BH3 adsorbed on Ru(10-15) | RPBE//rev-vdW-DF2 (remark: the same calculation in rev-vdW-DF2 missed its lab check on binding energies) | harmonic free energy of adsorption at 10 Pa (200 °C) -1.17 eV | harmonic free energy of adsorption at 10 Pa (300 °C) -0.92 eV | harmonic free energy of adsorption at 10 Pa (400 °C) -0.68 eV
CO2 adsorbate on Mo3Si(110), Si-terminated | r2SCAN+rVV10//rev-vdW-DF2 (remark: the same calculation in rev-vdW-DF2 missed its lab check on binding energies) | harmonic free energy of adsorption at 10 Pa (200 °C) 0.72 eV | harmonic free energy of adsorption at 10 Pa (300 °C) 0.97 eV | harmonic free energy of adsorption at 10 Pa (400 °C) 1.22 eV